1. Ba$_2$CaTi$_3$O$_9$ in P-3m1, No. 164: DFT-HSE06 computed min. direct gap 3.451 eV